[PBE0-D3(BJ)/SMD//B3LYP-D4] the aqueous cleavage of the Si-Si bond of SiH(SiH3)2-SiH3 (a cluster model of silicon) by water, 3 further explicit waters, in pure water, direct path with no adduct (remark: this method missed its lab check): Gibbs energy of the reactant complex relative to the separated reactants (25 °C) = 21.2 kJ/mol, Gibbs energy of the first transition state relative to the separated reactants (Si-O forms, Si-Si breaks and H transfer, 25 °C) = 137.1 kJ/mol, Gibbs energy of the intermediate relative to the separated reactants (with the bond broken and a new group on the center, 25 °C) = 128.1 kJ/mol, Gibbs energy of the product complex relative to the separated reactants (25 °C) = -13.1 kJ/mol
[r2SCAN-D4/SMD//B3LYP-D4] Si-Ge bond rupture by the HF₂⁻ anion in aqueous media for the native-oxide-capped SiGe cluster model Si(OSiH₃)₃-GeH₃, 3 further explicit waters, etchant at 1 mol/L, associative path (remark: this method missed its lab check): Gibbs energy of the reactant complex relative to the separated reactants (25 °C) = 33.9 kJ/mol, Gibbs energy of the first transition state relative to the separated reactants (Si-F forms, 25 °C) = 41.2 kJ/mol, Gibbs energy of the first intermediate relative to the separated reactants (adduct, 25 °C) = 29.9 kJ/mol, Gibbs energy of the second transition state relative to the separated reactants (Si-Ge breaks, 25 °C) = 55.5 kJ/mol, Gibbs energy of the second intermediate relative to the separated reactants (with the bond broken and a new group on the center, 25 °C) = 21.3 kJ/mol, Gibbs energy of the third transition state relative to the separated reactants (2 H transfers, 25 °C) = 20.0 kJ/mol
[ωB97M-V/SMD//B3LYP-D4] hydrolytic silicon–silicon bond rupture facilitated by ethane-1,2-diamine in a Si(SiH₃)F₂-SiH₃ cluster representing silicon in aqueous medium, 3 further explicit waters, etchant at 1 mol/L, associative path (remark: this method missed its lab check): Gibbs energy of the reactant complex relative to the separated reactants (25 °C) = 20.7 kJ/mol, Gibbs energy of the first transition state relative to the separated reactants (Si-O forms and H transfer, 25 °C) = 31.6 kJ/mol, Gibbs energy of the first intermediate relative to the separated reactants (adduct, 25 °C) = -34.3 kJ/mol, Gibbs energy of the second intermediate relative to the separated reactants (adduct, 25 °C) = -9.0 kJ/mol, Gibbs energy of the third transition state relative to the separated reactants (Si-Si breaks, 25 °C) = 5.7 kJ/mol, Gibbs energy of the third intermediate relative to the separated reactants (with the bond broken and a new group on the center, 25 °C) = -15.8 kJ/mol
[ωB97M-V/C-PCM//B3LYP-D4] aqueous-phase scission of the indium–arsenic bond in In(OH)₂(H₂O)-AsH₂ (a molecular model for InAs) by the OH⁻ ion, 3 further explicit waters, etchant at 1 mol/L, hydrolysis (remark: this method missed its lab check; includes the metal's uptake of water; the metal may hold too few waters): Gibbs energy of the reactant complex relative to the separated reactants (25 °C) = -60.3 kJ/mol, Gibbs energy of the intermediate relative to the separated reactants (with the bond broken and no new group other than water on the metal, 25 °C) = 37.4 kJ/mol, Gibbs energy of the second transition state relative to the separated reactants (H transfer, 25 °C) = 50.0 kJ/mol, Gibbs energy of the product complex relative to the separated reactants (25 °C) = 0.1 kJ/mol
[PBE0-D3(BJ)/SMD//B3LYP-D4] scission of the Si-N bond of Si(NH₂)₂F-NHSiH₃ (a Si3N4 model cluster) by OH⁻ in aqueous solution, no further explicit waters, etchant at 1 mol/L, associative path (remark: this method missed its lab check; with so few waters the separated reactants lie too high, so the etchant seems too reactive): Gibbs energy of the reactant complex relative to the separated reactants (25 °C) = -2.8 kJ/mol, Gibbs energy of the first transition state relative to the separated reactants (Si-O forms, 25 °C) = 36.3 kJ/mol, Gibbs energy of the intermediate relative to the separated reactants (adduct, 25 °C) = -38.8 kJ/mol, Gibbs energy of the second transition state relative to the separated reactants (Si-N breaks and H transfer, 25 °C) = 26.7 kJ/mol, Gibbs energy of the product complex relative to the separated reactants (25 °C) = -53.2 kJ/mol
[PBE0-D3(BJ)/SMD//B3LYP-D4] aqueous cleavage of the Si-O bond of SiH-O at a corner of the cage Si4O6, whose other corners bear H (a cluster model of hydrogen silsesquioxane) by H3PO4, 3 further explicit waters, etchant at 1 mol/L, associative path (remark: this method missed its lab check): Gibbs energy of the reactant complex relative to the separated reactants (25 °C) = 29.7 kJ/mol, Gibbs energy of the intermediate relative to the separated reactants (adduct, 25 °C) = 35.3 kJ/mol, Gibbs energy of the second transition state relative to the separated reactants (Si-O breaks and 2 H transfers, 25 °C) = 37.9 kJ/mol, Gibbs energy of the product complex relative to the separated reactants (25 °C) = -61.5 kJ/mol
[PBE0-D3(BJ)/SMD//B3LYP-D4] Si-Si scission by H2O(l) (Si model cluster: Si(SiH₃)(OH)₂-SiH₃), 3 further explicit waters, in pure water, direct path with no adduct (remark: this method missed its lab check): Gibbs energy of the reactant complex relative to the separated reactants (25 °C) = 5.7 kJ/mol, Gibbs energy of the first transition state relative to the separated reactants (Si-O forms, Si-Si breaks and H transfer, 25 °C) = 82.9 kJ/mol, Gibbs energy of the intermediate relative to the separated reactants (with the bond broken and a new group on the center, 25 °C) = 70.3 kJ/mol, Gibbs energy of the second transition state relative to the separated reactants (H transfer, 25 °C) = 67.0 kJ/mol, Gibbs energy of the product complex relative to the separated reactants (25 °C) = -80.8 kJ/mol
[ωB97M-V/SMD//B3LYP-D4] cleavage of the Ga–As bond by H₃PO₄ in water for the Ga(OH)₂(H₂O)-AsH₂ cluster model of GaAs, 6 further explicit waters, etchant at 1 mol/L, a path on which the metal first binds the new group (remark: this method missed its lab check; includes the metal's uptake of water; the metal may hold too few waters): Gibbs energy of the reactant complex relative to the separated reactants (25 °C) = -27.7 kJ/mol, Gibbs energy of the first transition state relative to the separated reactants (Ga-O forms, 25 °C) = -9.4 kJ/mol, Gibbs energy of the first intermediate relative to the separated reactants (with the bond whole and a new group other than water on the metal, 25 °C) = -50.3 kJ/mol, Gibbs energy of the second transition state relative to the separated reactants (H transfer, 25 °C) = 30.9 kJ/mol, Gibbs energy of the second intermediate relative to the separated reactants (with the bond whole and a new group other than water on the metal, 25 °C) = -15.4 kJ/mol
[ωB97M-V/C-PCM//B3LYP-D4] H₃PO₄-facilitated water attack on cluster-modeled SiO₂ (Si(OH)₃-OSi(OH)F₂) with Si-O bond rupture in an aqueous medium, 3 further explicit waters, etchant at 1 mol/L, associative path (remark: this method missed its lab check): Gibbs energy of the reactant complex relative to the separated reactants (25 °C) = -4.3 kJ/mol, Gibbs energy of the first intermediate relative to the separated reactants (adduct, 25 °C) = 39.6 kJ/mol, Gibbs energy of the second intermediate relative to the separated reactants (adduct, 25 °C) = 76.4 kJ/mol, Gibbs energy of the product complex relative to the separated reactants (25 °C) = 16.9 kJ/mol
[PBE0-D3(BJ)/SMD//B3LYP-D4] the aqueous cleavage of the Si-O bond of Si(OSi(OH)3)2(OH)-OSi(OH)3 (a cluster model of SiO2) by F⁻, 3 further explicit waters, etchant at 1 mol/L, associative path (remark: this method missed its lab check): Gibbs energy of the reactant complex relative to the separated reactants (25 °C) = -13.4 kJ/mol, Gibbs energy of the first transition state relative to the separated reactants (Si-F forms, 25 °C) = 35.1 kJ/mol, Gibbs energy of the intermediate relative to the separated reactants (adduct, 25 °C) = 26.3 kJ/mol, Gibbs energy of the second transition state relative to the separated reactants (Si-O breaks, 25 °C) = 53.5 kJ/mol, Gibbs energy of the product complex relative to the separated reactants (25 °C) = 10.5 kJ/mol
[PBE0-D3(BJ)/SMD//B3LYP-D4] aqueous-phase scission of the silicon–nitrogen bond in Si(OH)₃-NHBH₂ (a molecular model for SiBN) by the OH⁻ ion, 3 further explicit waters, etchant at 1 mol/L, associative path (remark: this method missed its lab check): Gibbs energy of the reactant complex relative to the separated reactants (25 °C) = -15.9 kJ/mol, Gibbs energy of the first transition state relative to the separated reactants (Si-O forms, 25 °C) = 47.9 kJ/mol, Gibbs energy of the intermediate relative to the separated reactants (adduct, 25 °C) = 18.4 kJ/mol, Gibbs energy of the second transition state relative to the separated reactants (Si-N breaks and H transfer, 25 °C) = 58.9 kJ/mol, Gibbs energy of the product complex relative to the separated reactants (25 °C) = -54.8 kJ/mol
[PBE0-D3(BJ)/SMD//B3LYP-D4] germanium–fluorine bond cleavage in Ge(OH)₃-F by H₃PO₄ under aqueous conditions, 3 further explicit waters, etchant at 1 mol/L, associative path (remark: this method missed its lab check): Gibbs energy of the reactant complex relative to the separated reactants (25 °C) = 8.6 kJ/mol, Gibbs energy of the first transition state relative to the separated reactants (Ge-O forms and 2 H transfers, 25 °C) = 27.4 kJ/mol, Gibbs energy of the intermediate relative to the separated reactants (adduct, 25 °C) = -3.0 kJ/mol, Gibbs energy of the second transition state relative to the separated reactants (Ge-F breaks and H transfer, 25 °C) = 31.7 kJ/mol, Gibbs energy of the product complex relative to the separated reactants (25 °C) = 18.9 kJ/mol
[LC-ωPBE-D3(BJ)/SMD//B3LYP-D4] aqueous Ge–Ge hydrolysis of the germanium model cluster Ge(OH)₃–GeH₃, 3 further explicit waters, in pure water, associative path (remark: this method missed its lab check): Gibbs energy of the reactant complex relative to the separated reactants (25 °C) = 14.8 kJ/mol, Gibbs energy of the first intermediate relative to the separated reactants (adduct, 25 °C) = 91.8 kJ/mol, Gibbs energy of the second transition state relative to the separated reactants (Ge-Ge breaks, 25 °C) = 169.7 kJ/mol, Gibbs energy of the second intermediate relative to the separated reactants (with the bond broken and a new group on the center, 25 °C) = 167.7 kJ/mol, Gibbs energy of the third transition state relative to the separated reactants (2 H transfers, 25 °C) = 165.1 kJ/mol, Gibbs energy of the product complex relative to the separated reactants (25 °C) = 17.9 kJ/mol
[r2SCAN-D4/SMD//B3LYP-D4] aqueous cleavage of the Si-Si bond of Si(SiH3)(PH2)(OH)-SiH3 (a cluster model of silicon with phosphorus) by water, 3 further explicit waters, in pure water, associative path (remark: this method missed its lab check): Gibbs energy of the reactant complex relative to the separated reactants (25 °C) = 11.1 kJ/mol, Gibbs energy of the intermediate relative to the separated reactants (adduct, 25 °C) = 83.8 kJ/mol, Gibbs energy of the second transition state relative to the separated reactants (Si-Si breaks and 2 H transfers, 25 °C) = 104.0 kJ/mol, Gibbs energy of the product complex relative to the separated reactants (25 °C) = -72.0 kJ/mol
[r2SCAN-D4/SMD//B3LYP-D4] cleavage of the Ti–O bond by H₃PO₄ in water for the TiF₃-OTi(OH)₃ cluster model of TiO₂, 3 further explicit waters, etchant at 1 mol/L, a path on which the metal first binds the new group (remark: this method missed its lab check; includes the metal's uptake of water; the metal may hold too few waters; forms with a further bridge, which can be much lower, were left out): Gibbs energy of the reactant complex relative to the separated reactants (25 °C) = -24.4 kJ/mol, Gibbs energy of the first transition state relative to the separated reactants (Ti-O forms and H transfer, 25 °C) = -5.1 kJ/mol, Gibbs energy of the first intermediate relative to the separated reactants (with the bond whole and a new group other than water on the metal, 25 °C) = -42.8 kJ/mol, Gibbs energy of the second transition state relative to the separated reactants (H transfer, 25 °C) = -32.1 kJ/mol, Gibbs energy of the second intermediate relative to the separated reactants (with the bond whole and a new group other than water on the metal, 25 °C) = -32.2 kJ/mol, Gibbs energy of the third transition state relative to the separated reactants (Ti-O breaks, 25 °C) = -1.0 kJ/mol
[LC-ωPBE-D3(BJ)/SMD//B3LYP-D4] aqueous Si-Ge oxidation by CH3CO3H (SiGe cluster model: SiF₃-GeH₃), 3 further explicit waters, etchant at 1 mol/L, multistep oxidation (remark: this method missed its lab check): Gibbs energy of the reactant complex relative to the separated reactants (25 °C) = 30.8 kJ/mol, Gibbs energy of the first transition state relative to the separated reactants (Si-O forms and H transfer, 25 °C) = 34.7 kJ/mol, Gibbs energy of the intermediate relative to the separated reactants (adduct, 25 °C) = 28.7 kJ/mol, Gibbs energy of the second transition state relative to the separated reactants (Ge-O forms, Si-Ge breaks, O-O breaks and H transfer, 25 °C) = 65.7 kJ/mol, Gibbs energy of the product complex relative to the separated reactants (25 °C) = -451.2 kJ/mol
[LC-ωPBE-D3(BJ)/SMD//B3LYP-D4] aqueous oxidation of the Ge-Ge bond of GeH2(GeH3)-GeH3 (a cluster model of germanium) by H2O2 with NH3, 3 further explicit waters, etchant at 1 mol/L, its parts already together, one-step oxidation (remark: this method missed its lab check): Gibbs energy of the reactant complex relative to the separated reactants (25 °C) = 22.0 kJ/mol, Gibbs energy of the transition state relative to the separated reactants (2 Ge-O bonds form, Ge-Ge breaks and O-O breaks, 25 °C) = 172.6 kJ/mol, Gibbs energy of the product complex relative to the separated reactants (25 °C) = -318.6 kJ/mol
[r2SCAN-D4/SMD//B3LYP-D4] aqueous cleavage of the Si-H bond of Si(SiH3)3-H (a cluster model of silicon) by HF with H3O⁺, 3 further explicit waters, etchant at 1 mol/L, its parts already together, direct path with no adduct (remark: this method missed its lab check): Gibbs energy of the reactant complex relative to the separated reactants (25 °C) = 33.6 kJ/mol, Gibbs energy of the transition state relative to the separated reactants (Si-F forms, Si-H breaks and 3 H transfers, 25 °C) = 105.1 kJ/mol, Gibbs energy of the product complex relative to the separated reactants (25 °C) = -14.6 kJ/mol
[PBE0-D3(BJ)/SMD//B3LYP-D4] aqueous cleavage of the Si-N bond of Si(OH)3-N(SiH3)2 (a cluster model of silicon nitride) by HO2⁻ (keeping its O-O bond), 3 further explicit waters, etchant at 1 mol/L, associative path (remark: this method missed its lab check): Gibbs energy of the reactant complex relative to the separated reactants (25 °C) = -22.0 kJ/mol, Gibbs energy of the first transition state relative to the separated reactants (Si-O forms, 25 °C) = 29.3 kJ/mol, Gibbs energy of the first intermediate relative to the separated reactants (adduct, 25 °C) = 16.4 kJ/mol, Gibbs energy of the second intermediate relative to the separated reactants (adduct, 25 °C) = 52.4 kJ/mol, Gibbs energy of the product complex relative to the separated reactants (25 °C) = -23.5 kJ/mol
[ωB97M-V/C-PCM//B3LYP-D4] scission of the Si–N bond in a corner SiH-NH moiety of the Si₄(NH)₆ cage, a molecular model of silicon nitride with H substituents at the remaining corners, by aqueous OH⁻, 3 further explicit waters, etchant at 1 mol/L, associative path (remark: this method missed its lab check): Gibbs energy of the reactant complex relative to the separated reactants (25 °C) = 30.0 kJ/mol, Gibbs energy of the first transition state relative to the separated reactants (Si-O forms, 25 °C) = 44.9 kJ/mol, Gibbs energy of the intermediate relative to the separated reactants (adduct, 25 °C) = 18.1 kJ/mol, Gibbs energy of the second transition state relative to the separated reactants (Si-N breaks and H transfer, 25 °C) = 35.1 kJ/mol, Gibbs energy of the product complex relative to the separated reactants (25 °C) = -92.1 kJ/mol
[r2SCAN-D4/SMD//B3LYP-D4] Si–O bond-breaking reaction of the SiO₂ model cluster Si(OH)₂F-OSi(OH)₃ with HF and H₃PO₄ in water, 3 further explicit waters, etchant at 1 mol/L, its parts already together, associative path (remark: this method missed its lab check): Gibbs energy of the reactant complex relative to the separated reactants (25 °C) = 5.5 kJ/mol, Gibbs energy of the first transition state relative to the separated reactants (Si-F forms and H transfer, 25 °C) = 31.8 kJ/mol, Gibbs energy of the first intermediate relative to the separated reactants (adduct, 25 °C) = 12.3 kJ/mol, Gibbs energy of the second transition state relative to the separated reactants (H transfer, 25 °C) = 30.4 kJ/mol, Gibbs energy of the second intermediate relative to the separated reactants (adduct, 25 °C) = 28.5 kJ/mol, Gibbs energy of the product complex relative to the separated reactants (25 °C) = 3.3 kJ/mol
[ωB97M-V/SMD//B3LYP-D4] the aqueous cleavage of the Si-O bond of Si(OSiH3)(OH)F-OSiH3 (a cluster model of SiO2) by OH⁻, 3 further explicit waters, etchant at 1 mol/L, associative path (remark: this method missed its lab check): Gibbs energy of the reactant complex relative to the separated reactants (25 °C) = -28.3 kJ/mol, Gibbs energy of the first transition state relative to the separated reactants (Si-O forms, 25 °C) = 31.0 kJ/mol, Gibbs energy of the intermediate relative to the separated reactants (adduct, 25 °C) = -28.7 kJ/mol, Gibbs energy of the second transition state relative to the separated reactants (Si-O breaks, 25 °C) = 8.6 kJ/mol, Gibbs energy of the product complex relative to the separated reactants (25 °C) = -23.0 kJ/mol
[r2SCAN-D4/SMD//B3LYP-D4] aqueous Sc(OH)₂(H₂O)-OSc(OH)₂(H₂O) + H₂O₂ reaction (Sc–O cleaved, etchant O–O bond preserved, Sc₂O₃ cluster model), 3 further explicit waters, etchant at 1 mol/L, a path on which the metal first binds the new group (remark: this method missed its lab check; includes the metal's uptake of water; the metal may hold too few waters; forms with a further bridge, which can be much lower, were left out): Gibbs energy of the reactant complex relative to the separated reactants (25 °C) = -65.5 kJ/mol, Gibbs energy of the first transition state relative to the separated reactants (Sc-O forms, 25 °C) = -45.4 kJ/mol, Gibbs energy of the first intermediate relative to the separated reactants (with the bond whole and a new group other than water on the metal, 25 °C) = -68.7 kJ/mol, Gibbs energy of the second transition state relative to the separated reactants (H transfer, 25 °C) = -66.7 kJ/mol, Gibbs energy of the second intermediate relative to the separated reactants (with the bond whole and a new group other than water on the metal, 25 °C) = -88.7 kJ/mol, Gibbs energy of the third transition state relative to the separated reactants (Sc-O breaks, 25 °C) = -49.9 kJ/mol
[ωB97M-V/C-PCM//B3LYP-D4] Si–N bond scission by N(CH₃)₄⁺/OH⁻ in water for the Si(OH)₃-N(SiH₃)₂ cluster model of silicon nitride, 3 further explicit waters, etchant at 1 mol/L, its parts already together, associative path (remark: this method missed its lab check): Gibbs energy of the reactant complex relative to the separated reactants (25 °C) = -36.0 kJ/mol, Gibbs energy of the first transition state relative to the separated reactants (Si-O forms, 25 °C) = 24.0 kJ/mol, Gibbs energy of the intermediate relative to the separated reactants (adduct, 25 °C) = -3.2 kJ/mol, Gibbs energy of the second transition state relative to the separated reactants (Si-N breaks and H transfer, 25 °C) = 39.8 kJ/mol, Gibbs energy of the product complex relative to the separated reactants (25 °C) = -51.9 kJ/mol
[LC-ωPBE-D3(BJ)/SMD//B3LYP-D4] the aqueous cleavage of the Si-Si bond of SiH2-Si on an edge of a ten-atom cage cut from silicon and capped with H, as on a (100) face (a cluster model of silicon) by F⁻, 3 further explicit waters, etchant at 1 mol/L, direct path with no adduct (remark: this method missed its lab check): Gibbs energy of the reactant complex relative to the separated reactants (25 °C) = 33.1 kJ/mol, Gibbs energy of the first transition state relative to the separated reactants (Si-F forms and Si-Si breaks, 25 °C) = 116.6 kJ/mol, Gibbs energy of the intermediate relative to the separated reactants (with the bond broken and a new group on the center, 25 °C) = 100.2 kJ/mol, Gibbs energy of the second transition state relative to the separated reactants (Si-O forms and H transfer, 25 °C) = 116.5 kJ/mol, Gibbs energy of the product complex relative to the separated reactants (25 °C) = 4.3 kJ/mol
[PBE0-D3(BJ)/SMD//B3LYP-D4] bond-cleaving attack of HF, accompanied by H₃PO₄, on the Si–N bond of the Si3N4 cluster model Si(OH)₃-NHSiH₃ in water, 3 further explicit waters, etchant at 1 mol/L, its parts already together, associative path (remark: this method missed its lab check): Gibbs energy of the reactant complex relative to the separated reactants (25 °C) = 14.7 kJ/mol, Gibbs energy of the first transition state relative to the separated reactants (Si-F forms, 25 °C) = 43.1 kJ/mol, Gibbs energy of the intermediate relative to the separated reactants (adduct, 25 °C) = -7.1 kJ/mol, Gibbs energy of the product complex relative to the separated reactants (25 °C) = -52.7 kJ/mol
[PBE0-D3(BJ)/SMD//B3LYP-D4] aqueous cleavage of the Si-H bond of Si(SiH3)(CH3)(OH)-H (a cluster model of silicon with carbon) by HF, 3 further explicit waters, etchant at 1 mol/L, associative path (remark: this method missed its lab check): Gibbs energy of the reactant complex relative to the separated reactants (25 °C) = 16.8 kJ/mol, Gibbs energy of the intermediate relative to the separated reactants (adduct, 25 °C) = 69.7 kJ/mol, Gibbs energy of the second transition state relative to the separated reactants (Si-H breaks and H transfer, 25 °C) = 65.4 kJ/mol, Gibbs energy of the product complex relative to the separated reactants (25 °C) = -71.0 kJ/mol
[ωB97M-V/C-PCM//B3LYP-D4] hydrolytic Si–N scission by the acid H₃O⁺(aq) in a Si(NHSiH₃)₂(NH₂)-NH₂ cluster representing silicon nitride, 3 further explicit waters, etchant at 1 mol/L, associative path (remark: this method missed its lab check): Gibbs energy of the reactant complex relative to the separated reactants (25 °C) = -19.9 kJ/mol, Gibbs energy of the first intermediate relative to the separated reactants (adduct, 25 °C) = -14.3 kJ/mol, Gibbs energy of the second intermediate relative to the separated reactants (adduct, 25 °C) = 0.5 kJ/mol, Gibbs energy of the third transition state relative to the separated reactants (2 H transfers, 25 °C) = 1.2 kJ/mol, Gibbs energy of the third intermediate relative to the separated reactants (adduct, 25 °C) = -56.8 kJ/mol, Gibbs energy of the fourth transition state relative to the separated reactants (Si-N breaks, 25 °C) = -49.4 kJ/mol
[PBE0-D3(BJ)/SMD//B3LYP-D4] the aqueous oxidation of the In-P bond of In(OH)2(H2O)-PH2 (a cluster model of InP) by HO2⁻, 3 further explicit waters, etchant at 1 mol/L, multistep oxidation (remark: this method missed its lab check; includes the metal's uptake of water; the metal may hold too few waters): Gibbs energy of the reactant complex relative to the separated reactants (25 °C) = -40.7 kJ/mol, Gibbs energy of the first transition state relative to the separated reactants (P-O forms, O-O breaks and 2 H transfers, 25 °C) = 53.5 kJ/mol, Gibbs energy of the first intermediate relative to the separated reactants (with the bond whole and no new group other than water on the metal after the oxidant has split, 25 °C) = -352.2 kJ/mol, Gibbs energy of the second transition state relative to the separated reactants (In-O forms, 25 °C) = -334.7 kJ/mol, Gibbs energy of the second intermediate relative to the separated reactants (with the bond whole and a new group other than water on the metal after the oxidant has split, 25 °C) = -334.3 kJ/mol, Gibbs energy of the third transition state relative to the separated reactants (2 H transfers, 25 °C) = -310.5 kJ/mol
[ωB97M-V/C-PCM//B3LYP-D4] cleavage of the Ga–O bond by HF in water for the Ga(OH)F(H₂O)-OGa(OH)₂(H₂O) cluster model of Ga₂O₃, 3 further explicit waters, etchant at 1 mol/L, a path on which the metal first binds the new group (remark: this method missed its lab check; includes the metal's uptake of water; the metal may hold too few waters; forms with a further bridge, which can be much lower, were left out): Gibbs energy of the reactant complex relative to the separated reactants (25 °C) = -2.2 kJ/mol, Gibbs energy of the first transition state relative to the separated reactants (Ga-F forms and 2 H transfers, 25 °C) = 10.8 kJ/mol, Gibbs energy of the intermediate relative to the separated reactants (with the bond whole and a new group other than water on the metal, 25 °C) = -53.9 kJ/mol, Gibbs energy of the second transition state relative to the separated reactants (Ga-O breaks, 25 °C) = -12.3 kJ/mol, Gibbs energy of the product complex relative to the separated reactants (25 °C) = -18.7 kJ/mol
[PBE0-D3(BJ)/SMD//B3LYP-D4] NH₃-assisted hydrolysis of the Si–Si bond in the silicon cluster model Si(OH)₃-SiH₃ in aqueous solution, 3 further explicit waters, etchant at 1 mol/L, associative path (remark: this method missed its lab check): Gibbs energy of the reactant complex relative to the separated reactants (25 °C) = 5.3 kJ/mol, Gibbs energy of the first transition state relative to the separated reactants (Si-O forms, 25 °C) = 60.1 kJ/mol, Gibbs energy of the first intermediate relative to the separated reactants (adduct, 25 °C) = 45.4 kJ/mol, Gibbs energy of the second transition state relative to the separated reactants (Si-Si breaks, 25 °C) = 51.5 kJ/mol, Gibbs energy of the second intermediate relative to the separated reactants (with the bond broken and a new group on the center, 25 °C) = 18.4 kJ/mol, Gibbs energy of the third transition state relative to the separated reactants (H transfer, 25 °C) = 20.6 kJ/mol
[LC-ωPBE-D3(BJ)/SMD//B3LYP-D4] aqueous Si(OSiH₃)₂(OH)-OSiH₃ + H₂O₂ reaction (Si–O cleaved, etchant O–O bond preserved, SiO₂ cluster model), 3 further explicit waters, etchant at 1 mol/L, associative path (remark: this method missed its lab check): Gibbs energy of the reactant complex relative to the separated reactants (25 °C) = 27.0 kJ/mol, Gibbs energy of the first intermediate relative to the separated reactants (adduct, 25 °C) = 73.8 kJ/mol, Gibbs energy of the second transition state relative to the separated reactants (H transfer, 25 °C) = 84.2 kJ/mol, Gibbs energy of the second intermediate relative to the separated reactants (adduct, 25 °C) = 86.5 kJ/mol, Gibbs energy of the third transition state relative to the separated reactants (Si-O breaks, 25 °C) = 92.3 kJ/mol, Gibbs energy of the product complex relative to the separated reactants (25 °C) = 50.6 kJ/mol